First-principles data

When CsCuAlF₆ (C2, no. 5) is calculated with HSE, the computed band-gap energy is 4.61 eV.